Compound  System  Functional  Remark  Standard deviation of the site-resolved formation energy at the valence band maximum (q = +2) [eV]
self-trapped holes (a peroxide at charge +2) in amorphous InGaZnO4 (cooled at 270 K/ps)  Fermi energy at the CB minimum, relative to the defect-free film  HSE06 (relaxed in HSE06)  a learned potential made the glass; not checked against measurements, and a related check on crystals missed  0.38